{"formula": "Nb2CN", "sg": "P4/mmm", "case": "+1.5% shear strain between [110] and [001]", "xc": "DFT-PBE", "remark": "doubtful: the differences between the cells may be largely numerical noise or rounding", "mean density of states in a window of roughly ±0.2 eV centred on E_F [states/eV per atom]": 0.448}
{"formula": "InGaAl2O6", "sg": "R3, #146", "case": "at 6 gigapascals", "xc": "HSE06@PBE", "theoretical E_g^dir [eV]": 5.076}
{"formula": "Li5As", "sg": "R32, #155", "xc": "DFT-PBE", "min. optical phonon freq. at Γ (imag. as negative) [cm⁻¹]": 130.7}
{"formula": "ordered In0.125Al0.875N", "sg": "P3m1, #156", "case": "biaxial ε_∥ = +1%, (10-10) plane", "xc": "DFT-PBEsol", "average electron effective mass [m_0]": 0.45}
{"formula": "Sr2VSnS6", "sg": "P-3m1, #164", "xc": "DFT-PBE", "mean density of states in a window of roughly ±0.2 eV centred on E_F [states/eV per atom]": 0.337, "electron spin polarization in an energy window around E_F [%]": 94.66, "maximum local spin moment [Bohr magnetons]": 1.072}
{"formula": "MoFeNi2", "sg": "P4/mmm, #123", "xc": "DFT-r2SCAN", "mean density of states in a window of roughly ±0.2 eV centred on E_F [states/eV per atom]": 0.708, "maximum local spin moment [Bohr magnetons]": 3.207}
{"formula": "Mg2HfGeO6", "sg": "R3, #146", "xc": "DFT (LDA)", "remark": "doubtful", "hole effective mass m_h* harmonically averaged over directions [m_0]": 1.647}
{"formula": "MoAg", "sg": "P4/mmm, #123", "case": "biaxially strained by +2.4% in the (001) plane, cell otherwise fixed", "xc": "r2SCAN+rVV10", "mean density of states in a window of roughly ±0.2 eV centred on E_F [states/eV per atom]": 0.738, "mean carrier speed at the Fermi energy [10⁵ m/s]": 5.756}